First-principles data

Crystal	Space group	Case	Method	Remark	⁶⁹Ga A-tensor eigenvalue of least magnitude [MHz]	Gallium-69 hyperfine parameter along the principal axis of second-strongest coupling [MHz]	Principal value of A(⁶⁹Ga) with the greatest magnitude [MHz]
wurtzite GaN	P63mc	interstitial N, charge +1, spin 1, about Cs symmetry, nucleus: Ga with 4 N at 1.92 to 1.95 Å, 4.58 Å from the atom with the most spin, mean of 2 alike	DFT-HSE06	the isotropic part lacks core polarization	5.31	5.51	7.99